Calculated properties

compound  space group  theory  shear modulus [GPa]  Young's modulus [GPa]
tetragonal Ta2Se  P4/nmm, No. 129  r²SCAN+D4  44  111